Simulation summary

## BaLaCuS3 in P21/m, (010) surface, 6.1 Å film
r2SCAN results
electron affinity χ: 2.7 eV

## monoclinic Mg2C3 in C2/m, (010) slab, 14.0 Å film
HSE06 results
electron affinity χ: 2.1 eV

## monoclinic BeHg5Te6 in Cm, (010) slab, 20.2 Å film
SCAN+rVV10 results
electron affinity χ: 4.7 eV

## trigonal NaPdO6I in P312, (11-20) slab, 7.7 Å film
r2SCAN results
electron affinity χ: 6.4 eV

## RbTiSe2 in C2/c, (001) surface, 5.5 Å film
HSE03 results
electron affinity χ: 3.6 eV

## MnTeMoO6, N substituting for O (3-fold site) in a sheet, 1 in 24
HSE06 results
remark: not the ground state; doubtful
electron affinity χ: 5.5 eV

## tetragonal InGa4Sb5 in I-4, (100) slab, 4.9 Å film
r2SCAN results
electron affinity χ: 4.3 eV

## tetragonal BaGaSbF in P4/nmm, (100) slab, 9.6 Å film
optB88-vdW results
electron affinity χ: 3.4 eV

## In4P3As, (11-20)-oriented film, about 10 Å thick ({110} on the underlying cubic axes), with N for the outermost As
HSE06 results
electron affinity χ: 4.0 eV

## PbZnTe2, freestanding sheet
HISS results
remark: doubtful
electron affinity χ: 3.9 eV

## Cs2RbGaF6 in Fm-3m, (110) surface, 9.7 Å film
r2SCAN+rVV10+SOC results
electron affinity χ: 1.4 eV

## monoclinic In4GaPAs4 in Cm, (010) slab, 8.4 Å film
HSE06 results
electron affinity χ: 3.8 eV